r²SCAN run on SrBiO2(NO3) in Cm finished: G = 23 GPa, Young's modulus of elasticity = 59 GPa
r²SCAN run on KNa2Bi in Fm-3m finished: G = 13 GPa, Young's modulus of elasticity = 32 GPa
r²SCAN run on Dy3CoGe3 in C2/m finished: G = 62 GPa, Young's modulus of elasticity = 152 GPa
r²SCAN run on Dy4Sb3 in I-43d finished: G = 34 GPa, Young's modulus of elasticity = 88 GPa
PBEsol run on HfRh3B in Pm-3m finished: G = 114 GPa, Young's modulus of elasticity = 296 GPa
r2SCAN+rVV10 run on O3-NaCrO2 finished: G = 94 GPa, Young's modulus of elasticity = 230 GPa
r²SCAN run on LaPt3Al2 in P6/mmm finished: G = 81 GPa, Young's modulus of elasticity = 208 GPa
r²SCAN run on Ca4SiN4 in P2_1/c finished: G = 49 GPa, Young's modulus of elasticity = 126 GPa
r2SCAN+rVV10 run on Y3SnTe2 in C2/c finished: G = 38 GPa, Young's modulus of elasticity = 94 GPa
r²SCAN run on Y7IrPd40Sn8 in I4/mmm finished: G = 48 GPa, Young's modulus of elasticity = 130 GPa
r²SCAN run on Ti4Mo2Si5 in Ibam finished: G = 124 GPa, Young's modulus of elasticity = 304 GPa
r2SCAN+rVV10 run on Ca3Bi4 in Cmcm finished: G = 14 GPa, Young's modulus of elasticity = 39 GPa
r²SCAN run on chalcopyrite LiGaTe2 finished: G = 15 GPa, Young's modulus of elasticity = 37 GPa
r2SCAN+rVV10 run on NASICON-type PbTi4(PO4)6 finished: G = 55 GPa, Young's modulus of elasticity = 130 GPa
r2SCAN+rVV10 run on HgIn2Te in R-3m finished: G = 16 GPa, Young's modulus of elasticity = 42 GPa
r²SCAN run on ZrMoMn in Cmcm finished: G = 65 GPa, Young's modulus of elasticity = 170 GPa
r²SCAN run on Y3Zr2N4 in P-3m1 finished: G = 75 GPa, Young's modulus of elasticity = 194 GPa
r²SCAN run on FeCrTeO6 in P42nm finished: G = 105 GPa, Young's modulus of elasticity = 270 GPa
PBEsol run on Zr5Sb3Se in P6_3/mcm finished: G = 57 GPa, Young's modulus of elasticity = 149 GPa
r2SCAN+rVV10 run on LiCe3S6 in Cmc21 finished: G = 29 GPa, Young's modulus of elasticity = 75 GPa
r²SCAN run on perovskite LaLuO3 finished: G = 75 GPa, Young's modulus of elasticity = 193 GPa
r²SCAN run on MgSb2O6 in P-31m finished: G = 70 GPa, Young's modulus of elasticity = 178 GPa
r²SCAN run on Sc5Zr3N8 in R-3m finished: G = 175 GPa, Young's modulus of elasticity = 420 GPa
r²SCAN run on MoBe in Cmcm finished: G = 167 GPa, Young's modulus of elasticity = 401 GPa